First-principles data

## HfO2 (hafnium(IV) oxide) (Pca21), Ta_{i} migration, path: the lowest for long-range travel along one line, charge +2
r2SCAN results
remark: depends on the cell's size; a rival form or path lies close; the supercell may bias an open shell's anisotropy; not checked against measurements
E_m(ΔV/V_0 = -1.5%, hydrostatic strain): 2.447 eV
E_m(ΔV/V_0 = +1.5%, hydrostatic strain): 2.263 eV
hopping barrier for (001) biaxial strain of -2%: 2.617 eV
diffusion barrier under uniaxial [100] loading, strain -1%: 2.458 eV
diffusion barrier under uniaxial [100] loading, strain +1%: 2.269 eV